DFT results

With r²SCAN, we obtain for Ca2Ni3SnGe (Pmma) a states at the Fermi level per eV per atom of its element (Ca 3d) of 0.25, a states at the Fermi level per eV per atom of its element (Ni 3d) of 0.66, a states at the Fermi level per eV per atom of its element (Sn 5s) of 0.026, a states at the Fermi level per eV per atom of its element (Sn 5p) of 0.39, a states at the Fermi level per eV per atom of its element (Ge 4s) of 0.010 and a states at the Fermi level per eV per atom of its element (Ge 4p) of 0.46.
With r²SCAN, we obtain for hexagonal ZrNiAuAl (P$\bar{6}$m2, #187) an absorption of a small sphere in water (400 to 700 nm) of 10 μm²/μm³ and an absorption of a small sphere in water (700 to 1350 nm) of 6.0 μm²/μm³.
With r²SCAN, we obtain for CoNiPt2 (P4/mmm) a states at the Fermi level of 0.72 per eV per atom.
Calculations on orthorhombic SrPt$_5$P$_2$ (Immm, #71) with r²SCAN yield a mean Bader charge (Sr) of 1.45 e, a mean Bader charge (Pt) of -0.35 e and a mean Bader charge (P) of 0.14 e.